| Compound | Case | Method | Enthalpy of formation [eV per atom] | expt. |
|---|---|---|---|---|
| CsCl-type LaMg | ISPIN = 1 | r2SCAN | -0.12 | LaMg (Pm-3m): formation enthalpy = -24.3 kJ/mol (298 K) |